Computed values

compound	system	theory	remark	result
Si(CH2SiH3)(OH)2–NHSiH3 + H2O (aqueous Si–N cleavage, SiCN cluster model)	extra explicit H2O: 3, medium: pure water, path: associative, not the lowest found	LC-ωPBE-D3(BJ)/SMD//B3LYP-D4	this method missed its lab check; ωB97M-V's Si-N barriers are far below those from measured etch rates	Gibbs free energy barrier at 25 °C (largest rise from the reactants or any preceding minimum) 97.0 kJ/mol
the reaction Si(CH3)2(OH)* → Si(CH3)2* + OH* on W(110)	-	RPBE//rev-vdW-DF2	-	Ea from the adsorbed reactant 0.63 eV
amorphous Ta2O5 network	reaction Ta-O + H2 → Ta-H + H-O of one molecule with one Ta-O bond, encounter complex before reaction at one typical 2.02 Å bond, first shell of attacked Ta: 6 O, of departing O: 2 Ta, angle at O 167°	r2SCAN+rVV10	a learned potential made the glass	attacked-Ta Bader charge 2.99 e; q_Bader(leaving O) -1.13 e; net Bader charge on the reacting molecule's attacking H 0.01 e; Bader charge on the transferred H atom -0.01 e
Mo2Cl10 in the solid state	molecular crystal, SG Pnma, 4 f.u./primitive cell	rev-vdW-DF2	the crystal's electronic state is unsure	average molybdenum–chlorine bond length 2.353 Å; min. intermol. Cl-Cl dist. 3.51 Å; smallest intermolecular Mo–Cl separation 4.26 Å
BN(C(CH3)(NCH3))(CH3)_ad → Me-amd_ad + B_ad at the ruthenium (0001) surface	Me-amd: N,N'-dimethylacetamidinate	optB88-vdW//rev-vdW-DF2	not checked against measurements	energy of reaction with all species adsorbed separately 0.66 eV
bixbyite In2O3	Ga atom occupying an In lattice site, charge +1, spin 1/2, on the In site with 6 O at a mean 2.18 Å, about C1 symmetry, nucleus: In with 6 O at 2.11 to 2.26 Å, 4.81 Å from the atom with the most spin	PBEsol on HSE06 geometries	-	¹¹⁵In nuclear quadrupole coupling constant -155 MHz; site spin magnetisation (Voronoi-cell integration) 0.001 electrons
O(2×1)/Mo(110) with threefold-hollow adsorption at θ_O = 0.5	C atom (bonded to 2 H and 2 C) of intact adsorbed EtCOOH, surface coverage 0.89 nm⁻²	PBEsol ΔSCF on r2SCAN+rVV10 geometries	not checked against measurements	core-level C 1s binding-energy shift (relative to C bonded to 2 H and 2 C in gaseous EtCOOH, after adding the adsorbate-free surface's work function) -0.55 eV
5-atom Ir nanocluster on adsorbate-free beta-Si3N4(0001)	most stable structure located, not reacted with the substrate	rev-vdW-DF2	the same calculation in r2SCAN+rVV10 missed its lab check; the surface is metastable, as it has a lower form; the flat form isn't level	binding energy per atom relative to isolated adatoms (positive = bound) 0.20 eV; single-atom removal energy, referenced to an isolated adatom on the surface 0.02 eV; formation energy per atom with respect to bulk metal 1.29 eV; binding energy per atom relative to free atoms (positive = bound) 6.42 eV; fragmentation energy, N → 3 + 2 atoms, both fragments adsorbed -1.09 eV
amorphous 1:2:1 indium-gallium-zinc oxide	In atom (bonded to 6 O; 2.94 Å from the defect) at interstitial H (charge +1; as a hydroxyl; nearest metals Ga at 2.4 Å, In at 2.6 Å, In at 2.7 Å, In at 2.9 Å and In at 3.0 Å)	r2SCAN	not checked against measurements; a learned potential made the glass; without the cell's charged background, about 0.2 eV higher per unit of positive charge; with the core hole its sign may differ	In 1s BE shift (initial state only) vs. mean In BE of the defect-free film -0.21 eV; initial-state In 1s core-level binding energy shift relative to the same atom in the defect-free structure 0.05 eV
amorphous In-Ga-Zn oxide (In:Ga:Zn = 2:1:1)	O atom (bonded to 4 In at 2.10 to 2.25 Å), defect-free, quenched sample 7	LAK on r2SCAN geometries	such values missed their lab check; a learned potential made the glass	¹⁷O quadrupole coupling C_Q (eQV_zz/h) -0.98 MHz
amorphous SiO2 with a methylated surface, used as a model of SiOCH, having 2.8 Si-CH3 and 1.4 OH per square nanometer	reaction O-H* + Ru(EtCp)(dmpd) → O-Ru(EtCp)* + Hdmpd (Ru(EtCp)(dmpd) = (2,4-dimethylpentadienyl)(ethylcyclopentadienyl)ruthenium) at a full inhibitor layer of bis(dimethylamino)dimethylsilane (bound by SiMe2(NMe2)2 + H* → SiC4H12N* + C2H7N; 0.7 per nm²), supercell area of 1.45 nm²	ωB97M-V//r2SCAN+rVV10	not checked against measurements; one patch of a glass that a learned potential made; the slab may have a lower form; the top may be a constrained point on the way into the layer	transition-state energy referenced to the reactants at infinite separation 1.12 eV; inhibitor-induced shift in transition-state energy (inhibited minus uninhibited surface, each at its best site) 0.69 eV
argutite (GeO2)	P atom occupying a Ge lattice site, q = +1, w/o free-carrier scattering, directional avg.	HSE06 (partly with r2SCAN force constants) + T-matrix and Boltzmann transport	the same calculation in r2SCAN missed its lab check on dopants that give free carriers; the defect's scattering is probably a little low	defect concentration nd that lowers κL by 10% at 300 K 8.1e+19 cm⁻³